First-principles data

[hybrid DFT (HSE06)] ordered Mg₀.₂₅Zn₀.₇₅O (#8): double refraction at 193 nm calculated from HSE06 hybrid-functional bands = 0.024, refractive index n at 193 nm from the HSE06 band structure = 1.84
[AMSET without the carriers' screening of phonons (r2SCAN's bands fitted to HSE06's, with spin-orbit coupling)] CuZn₂AlTe₄ (#121): POP share of the total hole scattering rate at 600 K (pure crystal) = 95 %, AMSET peak σS² along the most favorable axis divided by σS² along the least favorable axis at equal p-type doping and 600 K = 1.1, maximum p-type power factor along the best axis at 600 K from AMSET = 17.7 μW/(cm K²), AMSET electrical conductivity at 600 K for a hole concentration of 10¹⁹ cm⁻³ = 54 S/cm, hole drift mobility μ computed using AMSET at a carrier density of 10¹⁹ cm⁻³ and 600 K = 34 cm2/V·s
[DFT (r2SCAN)] Ca₂Ru₂O₇ (#227): D_calc = 4.94 g/cm3, energy above the convex hull of competing phases = 9 meV atom⁻¹, cohesive energy per atom = 5.31 eV atom⁻¹
[r2SCAN+U] Ca2NiWO6 (P21/c): ΔEf = -2.63 eV atom⁻¹
[r2SCAN+rVV10, with independent particles] SrInAs (#129): thin-film extinction coefficient (k) at λ = 193 nm = 1.80, optical constant n of the film at a wavelength of 193 nm = 1.18
[r2SCAN+U] MnCrF5 (C2/c) (remark: without scattering by spins): r2SCAN+U phonon thermal conductivity in the a direction at 300 K from Boltzmann transport theory = 2.60 W/(m K), r2SCAN+U phonon thermal conductivity in the b direction at 300 K from the Boltzmann transport equation = 1.30 W/(m K), κL along c at 300 K (r2SCAN+U, phonon BTE) = 2.14 W/(m K), lattice thermal conductivity along the most conductive direction at 300 K (BTE, r2SCAN+U) = 2.67 W/(m K), directionally averaged isotopically pure lattice thermal conductivity κ_lat at 300 K from the Boltzmann transport equation with r²SCAN+U = 2.04 W/(m K)
[DFT (r2SCAN)] SrPdCu (#74): cell volume per atom = 19.4 A^3/atom
[hybrid DFT (HSE06)] Ba₂HfO₄ (#139): calculated direct gap Eg^dir = 5.07 eV, D_calc = 7.36 g/cm3, energy above the convex hull of competing phases = -11 meV atom⁻¹
[Meep, on r2SCAN+rVV10] Ca3Au2Bi (P-3m1): extinction ratio of the wire grid at 365 nm = 17.5 dB, wire grid polarizer transmission (365 nm) = 62 %
[DFT (r2SCAN)] Y₂Zr₂N₃ (#166): calculated bandgap = 0.00 eV
[DFT (r2SCAN)] SrSnP (#129): cell volume per atom = 28.7 A^3/atom
[rev-vdW-DF2] Nd₂CF₂ (#164): cell volume per atom = 16.8 A^3/atom
[r2SCAN+U] NASICON-type MnTi₄(PO₄)₆: D_calc = 3.04 g/cm3, energy above the convex hull of competing phases = -13 meV atom⁻¹ [observed: density = 3.083 g/cm³ (single crystal, calculated from X-ray cell, X-ray diffraction)]
[DFT (r2SCAN)] Lu₅Pb₃ (#193): cell volume per atom = 27.2 A^3/atom
[r2SCAN+rVV10] cubic double perovskite Sr₂AlSbO₆(110) slab: surface formation energy = 1.84 J/m2
[DFT (r2SCAN)] Al2BiP (I-42d): ΔEf = -0.32 eV atom⁻¹